gaseous GeH2(NMe2)⁺, singlet, cation of: (dimethylamido)dihydridogermanium
functional: ωB97X-D3(BJ)
zero point energy (ZPE): 2.707 eV

a-SiO2 with a surface OH coverage of 4.1 per nm², bis(ethylcyclopentadienyl)ruthenium adsorbed on a full inhibitor layer of pivalic acid (bound by tBuCOOH + OH* → C5H9O2* + H2O; 2.8 per nm²), 1.45 nm² cell
functional: transition-state theory on ωB97M-V//r2SCAN+rVV10
remark: not checked against measurements; one patch of a glass that a learned potential made; the slab has a lower form; with estimated vibrations
activation energy of non-dissociative desorption at 250 °C (Arrhenius): 0.70 eV
log10[k_des,mol (s⁻¹)] at 150 °C: 9.9
log10[k_des,mol (s⁻¹)] at 250 °C: 11.5
log10[k_des,mol (s⁻¹)] at 350 °C: 12.6

an isolated pair of neutral S and Br atoms, lowest electronic state found, relative to the separate atoms
functional: scalar-relativistic MP2
remark: not checked against measurements
interaction energy at a separation of 0.9 Å: 159.1 eV
interaction energy at a separation of 1 Å: 105.8 eV
interaction energy at a separation of 1.1 Å: 69.06 eV
interaction energy at a separation of 1.2 Å: 43.77 eV
interaction energy at a separation of 1.3 Å: 26.76 eV
interaction energy at a separation of 1.4 Å: 15.55 eV

Si0.5Ge0.5(001)/SiO2 heterostructure with the Si0.5Ge0.5 epitaxially strained to Si, Si dangling bond (backed by two Si and one Ge, a centre of the Pb family) with B in place of the Si (charge 0; 1.2 Å into the Si0.5Ge0.5 from the interface; nearest its centre are B at 0.0 Å, Si at 2.0 Å and Si at 2.0 Å) in a stack
functional: PBEsol on HSE06 geometries
remark: atoms' shifts narrowly missed their lab check; one small model of the interface; the alloy is an ordered stand-in
defect-induced initial-state Si 2p binding-energy shift averaged over 2 atoms 2.0 Å from the defect center: -0.08 eV
Ge 2p ΔBE due to the defect (initial state, single atom, r = 2.1 Å from the defect centre): -0.06 eV
O 1s ΔBE due to the defect (initial state, single atom, r = 3.0 Å from the defect centre): -0.06 eV
O 1s ΔBE due to the defect (initial state, single atom, r = 3.3 Å from the defect centre): -0.03 eV
defect-induced initial-state Ge 2p binding-energy shift averaged over 2 atoms 3.4 Å from the defect center: -0.01 eV
Si 2p ΔBE due to the defect (initial state, single atom, r = 3.5 Å from the defect centre): 0.00 eV